r2SCAN gives MoSi2-type OsAl₂ a volume per atom of 13.8 A^3/atom.

r²SCAN+U gives K₂MgNiF₆ (P4/mmm) a volume per atom of 12.8 A^3/atom.